Calculated properties

Formula, Case, Functional, Remark, Result
"free-standing Hf0.5Zr0.5O2 slab (parent phase: monoclinic P21/c, orientation: (110), cation layers: 5)", "Hf and Zr in alternate planes, bare", one-shot HSE06 on r²SCAN+rVV10 orbitals and geometries, not checked against measurements; the k-mesh can miss a band edge, IE (higher-E_vac face) 6.46 eV; ionization energy (IE) on the side with the lower vacuum energy 6.37 eV; electron affinity Eea of the termination with the higher vacuum energy 1.55 eV; electron affinity of the surface with the lower vacuum level 1.46 eV; theoretical energy gap (counting any surface states) 4.91 eV
unsupported (110) nanosheet comprising 8 cationic layers of orthorhombic Pca21-ZrO2, "polar axis c, with 1 × (O added as a peroxide) on each face per 37 Å² cell", one-shot HSE06 on r²SCAN+rVV10 orbitals and geometries, this method missed its lab check; the k-mesh can miss a band edge, ionisation potential from the bulk valence band maximum averaged over the two faces 7.38 eV
a free-standing (110) film of 8 cation layers cut from monoclinic (P21/c) HfO2, with 3 H2O taken up on each face per 38 Å² cell, r²SCAN+rVV10, the same calculation in HSE06 missed its lab check; sensitive to the arrangement of H; the k-mesh can miss a band edge, ionisation potential from the bulk valence band maximum averaged over the two faces 6.12 eV